gas-phase dissociation AlMe2(Me-amd)⁻ → AlMe2 + Me-amd⁻, Me-amd: N,N'-dimethylacetamidinato by ωB97M-V//ωB97X-D3(BJ) (remark: not checked against measurements; the ion is at best metastable; a dipole-bound anion wouldn't show in this basis) → dissociation energy D_0 2.81 eV
the gas-phase dissociation CF2ICF2I⁺ (rearranged) → CF2ICFI⁺ + F, parent molecule: tetrafluoro-1,2-diiodoethane by ωB97M-V//ωB97X-D3(BJ) (remark: not checked against measurements) → dissociation energy D_0 3.41 eV
anion dissociation (RhOI₂⁻ → RhI₂⁻ + O, gas phase) by ωB97M-V//ωB97X-D3(BJ) (remark: not checked against measurements; unsure, as CCSD(T) disagrees) → dissociation energy D_0 3.28 eV
gas-phase dissociation TiMe3⁺ → TiMe2⁺ + CH3 by ωB97M-V//ωB97X-D3(BJ) (remark: not checked against measurements) → dissociation energy D_0 2.39 eV
gas-phase elimination of atomic bromine from InBr₂I⁺ yielding InBrI⁺ by ωB97M-V//ωB97X-D3(BJ) (remark: not checked against measurements) → dissociation energy D_0 0.97 eV
the gas-phase dissociation Si(nPr)Cl2⁻ → SiCl2 + nPr⁻ by ωB97M-V//ωB97X-D3(BJ) (remark: not checked against measurements) → dissociation energy D_0 4.16 eV
loss of Cl⁻ from gaseous SiHFClI⁻ to give SiHFI by ωB97M-V//ωB97X-D3(BJ) (remark: not checked against measurements) → dissociation energy D_0 1.98 eV
gas-phase dissociation SeMe(NHMe)⁻ (in loosely held pieces) → Se(NHMe) + CH3⁻ by ωB97M-V//ωB97X-D3(BJ) (remark: not checked against measurements; the ion is at best metastable) → dissociation energy D_0 2.15 eV
gas-phase dissociation AlMe2(SMe)⁻ → AlMe2⁻ + SMe by ωB97M-V//ωB97X-D3(BJ) (remark: not checked against measurements) → dissociation energy D_0 3.11 eV
gas-phase dissociation HfCpCl3⁺ → HfCpCl2⁺ + Cl by ωB97M-V//ωB97X-D3(BJ) (remark: not checked against measurements) → dissociation energy D_0 2.46 eV
the gas-phase dissociation La(iPrCp)⁻ → La⁻ + iPrCp by ωB97M-V//ωB97X-D3(BJ) (remark: not checked against measurements; an atom's spin-orbit lowering may be too small) → dissociation energy D_0 4.36 eV
reaction As(O)H⁺(g, rearranged) → AsO(g) + H⁺(g) by ωB97M-V//ωB97X-D3(BJ) (remark: not checked against measurements) → dissociation energy D_0 7.89 eV
the gas-phase dissociation MoO2Cl(OtBu)⁻ → MoO2Cl + OtBu⁻ by ωB97M-V//ωB97X-D3(BJ) (remark: not checked against measurements) → dissociation energy D_0 4.51 eV
gas-phase dissociation IrH(chd)⁺ → IrH + chd⁺, chd: 1,3-cyclohexadiene by ωB97M-V//ωB97X-D3(BJ) (remark: not checked against measurements) → dissociation energy D_0 3.25 eV
gas-phase elimination of atomic oxygen from WO₂H⁺ yielding W(O)H⁺ by ωB97M-V//ωB97X-D3(BJ) (remark: not checked against measurements) → dissociation energy D_0 6.06 eV
anion dissociation (ClCN⁻ → CCl⁻ + N, gas phase), parent molecule: cyanogen chloride by ωB97M-V//ωB97X-D3(BJ) (remark: not checked against measurements) → dissociation energy D_0 7.70 eV
gas-phase dissociation Ta(NEt2)3⁻ → Ta(NEt2)2 + NEt2⁻ by ωB97M-V//ωB97X-D3(BJ) (remark: not checked against measurements; more diffuse functions might bind the anion more; the ion is at best metastable) → dissociation energy D_0 2.83 eV
loss of CO from gas-phase FeBr(CO)⁺ to form FeBr⁺ by ωB97M-V//ωB97X-D3(BJ) (remark: not checked against measurements) → dissociation energy D_0 1.29 eV
anion dissociation (MnI₂⁻ → MnI⁻ + I, gas phase) by ωB97M-V//ωB97X-D3(BJ) (remark: not checked against measurements) → dissociation energy D_0 3.37 eV
Be + F⁺ dissociation channel of gas-phase BeF⁺ by ωB97M-V//ωB97X-D3(BJ) (remark: not checked against measurements) → dissociation energy D_0 14.19 eV
the gas-phase dissociation ZnHCl⁺ → ZnH + Cl⁺ by ωB97M-V//ωB97X-D3(BJ) (remark: not checked against measurements) → dissociation energy D_0 6.32 eV
loss of CO from gas-phase RuF(CO)₄⁺ to form RuF(CO)₃⁺ by ωB97M-V//ωB97X-D3(BJ) (remark: not checked against measurements) → dissociation energy D_0 1.44 eV
the gas-phase dissociation InF3(PMe3)⁺ (in loosely held pieces) → InF2(PMe3) + F⁺ by ωB97M-V//ωB97X-D3(BJ) (remark: not checked against measurements) → dissociation energy D_0 13.30 eV
gas-phase dissociation Ta(NtBu)(NEt2)⁺ (rearranged) → Ta(NtBu) + NEt2⁺ (rearranged) by ωB97M-V//ωB97X-D3(BJ) (remark: not checked against measurements) → dissociation energy D_0 2.94 eV